Calculated properties

compound, symmetry, system, method, result
Nb2WMo, Fm-3m, -, MS0, electronic density of states near the Fermi level (within about 0.2 eV) 0.561 states/eV per atom; ⟨vF⟩ 8.428 10⁵ m/s
Zr3RuCd2, P4/mmm, -, r²SCAN+D3(BJ), electronic density of states near the Fermi level (within about 0.2 eV) 0.732 states/eV per atom
AgIn, Pmma, -, HSE, electronic density of states near the Fermi level (within about 0.2 eV) 0.218 states/eV per atom; ⟨vF⟩ 10.37 10⁵ m/s
Ta4AuC2S, P-6m2, -, HSE, electronic density of states near the Fermi level (within about 0.2 eV) 0.234 states/eV per atom
Ni5Al3, Cmmm, "biaxially strained by +2% in the (100) plane, cell otherwise fixed", r²SCAN+rVV10, electronic density of states near the Fermi level (within about 0.2 eV) 0.506 states/eV per atom; energy relative to the unstrained structure 11.24 meV atom⁻¹; average in-plane stress (tensile positive) 7.443 GPa
VSi, Pnma, same cell size and shape as TiSi, r²SCAN-L, electronic density of states near the Fermi level (within about 0.2 eV) 0.949 states/eV per atom
MoAl, Fd-3m, -, HSE, electronic density of states near the Fermi level (within about 0.2 eV) 0.169 states/eV per atom
CuZn2Ga, P63/mmc, -, GGA-PBEsol, electronic density of states near the Fermi level (within about 0.2 eV) 0.289 states/eV per atom
β-tin, I4_1/amd, "ε = -3.6% along [100], all other strain components zero", TPSS, electronic density of states near the Fermi level (within about 0.2 eV) 0.452 states/eV per atom; ⟨vF⟩ 13.01 10⁵ m/s; uniaxial tensile stress (negative in compression) -2.388 GPa
Sc2NiAl, P4/mmm, -, GGA-PBEsol, electronic density of states near the Fermi level (within about 0.2 eV) 0.609 states/eV per atom; ⟨vF⟩ 3.554 10⁵ m/s; VRH shear modulus G 43.09 GPa; aggregate Young's modulus Y (VRH) 112.3 GPa; single-crystal elastic constant C11 146.1 GPa; single-crystal elastic constant C12 70.31 GPa
MoIr5, Cmmm, -, HSE, electronic density of states near the Fermi level (within about 0.2 eV) 0.490 states/eV per atom; VRH shear modulus G 241.0 GPa; aggregate Young's modulus Y (VRH) 596.9 GPa; ν_VRH 0.238; polycrystalline longitudinal sound velocity 5.826 km s⁻¹; isotropic aggregate VS 3.414 km s⁻¹
FePdPt2, P4/mmm, -, N12, electronic density of states near the Fermi level (within about 0.2 eV) 1.155 states/eV per atom; maximum spin magnetic moment on a single atom 3.033 μ_B